First-principles data

hexagonal La2O3, Ge(La)-O(i), charge +2, spin 1/2, about C1 symmetry, nucleus: Ge with 4 O at 1.76 to 1.81 Å, part of the defect, 2.79 Å from the atom with the most spin
functional: DD-PBE0 on HSE06 geometries
remark: the isotropic part lacks core polarization
⁷³Ge isotropic HF parameter a: 1.54 MHz
⁷³Ge dipolar hyperfine constant T (A∥ = a_iso + 2T): -0.03 MHz

Ge, C(Ge)-S(Ge), at the measured lattice, charge +1, spin 1/2, about C3v symmetry, nucleus: Ge with 4 Ge at 2.44 to 2.50 Å, 3.9 Å from the atom with the most spin, mean of 6 alike
functional: DD-PBE0 on HSE06 geometries
remark: the isotropic part lacks core polarization
⁷³Ge isotropic HF parameter a: -4.29 MHz
⁷³Ge dipolar hyperfine constant T (A∥ = a_iso + 2T): -0.48 MHz

α-Al2O3, Cl(O)-Ge(Al), charge +1, spin 1/2, about C1 symmetry, nucleus: Ge with 5 O at 1.83 to 2.21 Å and 1 Cl at 2.38 Å, part of the defect and with the most spin
functional: r2SCAN on HSE06 geometries
remark: this charge is never the stable one; the isotropic part lacks core polarization
⁷³Ge isotropic HF parameter a: -1472 MHz
⁷³Ge dipolar hyperfine constant T (A∥ = a_iso + 2T): -2.19 MHz

C-type Y2O3, Ge(Y)-N(O), charge -1, spin 1/2, on the Y site with 6 O at a mean 2.28 Å, about C1 symmetry, nucleus: Ge with 1 N at 1.82 Å and 2 O at 1.91 to 1.95 Å, part of the defect and with the most spin
functional: PBEsol on HSE06 geometries
remark: this charge is never the stable one; the isotropic part lacks core polarization
⁷³Ge isotropic HF parameter a: -640 MHz
⁷³Ge dipolar hyperfine constant T (A∥ = a_iso + 2T): -15.2 MHz

rutile GeO2 (P42/mnm, no. 136), Au(Ge) defect, charge -1, spin 1, about D2h symmetry, nucleus: Ge with 6 O at 1.84 to 1.91 Å, 3.44 Å from the atom with the most spin, mean of 4 alike
functional: PBEsol on HSE06 geometries
remark: the isotropic part lacks core polarization
⁷³Ge isotropic HF parameter a: -1.01 MHz
⁷³Ge dipolar hyperfine constant T (A∥ = a_iso + 2T): -0.14 MHz

diamond cubic Si (Fd-3m), Ge on Si's site next to Te on Si's site, charge +1, spin 1/2, about C3v symmetry, nucleus: Ge with 3 Si at 2.37 to 2.38 Å and 1 Te at 2.73 Å, part of the defect and with the most spin
functional: DD-PBE0 on HSE06 geometries
remark: probably depends on the cell's size; sensitive to the k-mesh; rough, as it's sensitive to the k-mesh; the isotropic part lacks core polarization
⁷³Ge isotropic HF parameter a: -1.11 MHz
⁷³Ge dipolar hyperfine constant T (A∥ = a_iso + 2T): -4.21 MHz